Simulation summary

With ωB97X-D3(BJ), we obtain for gaseous (CF3)2CHOH⁺ (doublet, cation of: hexafluoroisopropanol) a C-O bond distance of 1.297 Å, an O-H bond distance of 0.980 Å, a C-H bond distance of 1.093 Å, a shortest C–C bond length of 1.549 Å, a bond length r$_{max}$(C–C) of 2.040 Å and a smallest carbon-fluorine bond distance of 1.283 Å.

With ωB97X-D3(BJ), we obtain for gaseous O2CH⁻ (singlet, anion of: the neutral radical of the formato ligand) a C-O bond distance of 1.250 Å and a C–H distance of 1.135 Å.

Calculations on gaseous PhCHO (name: benzaldehyde) with ωB97X-D3(BJ) yield a C-O bond distance of 1.209 Å, a smallest carbon-hydrogen bond distance of 1.093 Å, a length of the longest C–H bond of 1.119 Å, a shortest C–C bond length of 1.392 Å and a bond length r$_{max}$(C–C) of 1.489 Å.